Calculated properties

## Mg4CdTe5 (R3m)
PBE+D3(BJ) results
E_form: -0.70 eV per atom

## In4PAs3 (No. 8)
PET-MAD-S 1.6 (machine-learned potential) results
E_form: -0.38 eV per atom

## ReMo3S6Se2 (No. 156)
PBE+D3(BJ) results
E_form: -0.78 eV per atom

## HfZrNb2O8 (Pm)
GGA-PBE results
remark: doubtful: it includes the strain energy of another functional's geometry
E_form: -2.88 eV per atom

## NbTaTe5 (No. 6)
GGA-PBE results
E_form: -0.02 eV per atom

## GaAsP2S6 (No. 146)
rVV10 results
E_form: -0.29 eV per atom

## GeSiSb2Cl2 (Pmm2)
r²SCAN+D3(BJ) results
E_form: 0.03 eV per atom

## Pb4HfGe5 (No. 82)
PET-OMat-S (machine-learned potential) results
E_form: 0.32 eV per atom

## AlGa3Sb4 (No. 156)
GGA-PBE results
remark: doubtful: it includes the strain energy of another functional's geometry
E_form: -0.15 eV per atom

## Hf4S5TeSe2 (No. 8)
GGA-PBEsol results
E_form: -1.41 eV per atom

## GaAl2As3 (Imm2)
r²SCAN+rVV10 results
E_form: -0.55 eV per atom

## NbScSiGe (No. 26)
SevenNet-l3i5 (machine-learned potential) results
E_form: -0.64 eV per atom